According to r²SCAN+rVV10, hexagonal yttrium molybdenum antimonide Y6MoSb2 [P-62m, hexagonal] has a C11 of 117 GPa, a C12 of 44.4 GPa, a C13 of 40.7 GPa, a C33 of 82.3 GPa and a C44 of 49.3 GPa. At the r2SCAN level, orthorhombic Fe3Ni4 intermetallic [Immm, orthorhombic] shows a C11 of 334 GPa, a C12 of 167 GPa, a C13 of 83.4 GPa, a C22 of 290 GPa, a C23 of 172 GPa and a C33 of 296 GPa.